{"compound": "Si(100)-(2×1):Cl with one Cl on each dimer atom", "system": "etch step (*Ge)SiCl3 + Cl(g) → *Ge• + SiCl4(g) (Cl• breaking the last Si-Ge back bond, from the Si side; once the site has reacted with 2 Cl2; Ge in place of two of the site's Si neighbours), 1.18 nm² slab cell", "method": "transition-state theory on HSE06-D3(BJ)//r2SCAN+rVV10 with a CCSD(T) cluster correction", "remark": "this method missed its lab check on barriers; includes the strain of a crowded layer; semilocal DFT tends to lower or remove radicals' barriers; without the halogen atom's spin-orbit coupling", "log10 of the gas-surface reaction rate per open site in s⁻¹ at 1 Torr and 25 °C, gas phase as the initial state": -3.5, "log10 of the gas-surface reaction rate per open site in s⁻¹ at 1 Torr and 250 °C, gas phase as the initial state": 0.0, "log10 of the gas-surface reaction rate per open site in s⁻¹ at 1 Torr and 600 °C, gas phase as the initial state": 1.9}
{"compound": "α-cristobalite SiO2(101) with 4.9 F per nm²", "system": "etch step (*O)3SiF + CF2(g) → (*O)2SiF-CF2-*O (CF2 inserting into the Si-O back bond), 1.63 nm² cell", "method": "transition-state theory on r2SCAN+rVV10", "remark": "this method missed its lab check on barriers", "log10 of the elementary-step rate per free surface site in s⁻¹ from the gas at p = 1 Torr and T = 25 °C": -4.9, "log10 of the elementary-step rate per free surface site in s⁻¹ from the gas at p = 1 Torr and T = 250 °C": -2.4, "log10 of the elementary-step rate per free surface site in s⁻¹ from the gas at p = 1 Torr and T = 600 °C": -0.9, "log10 of the rate constant in s⁻¹ for reaction from the adsorbed state at 25 °C": 1.5, "log10 of the rate constant in s⁻¹ for reaction from the adsorbed state at 250 °C": 5.3, "log10 of the rate constant in s⁻¹ for reaction from the adsorbed state at 600 °C": 7.3}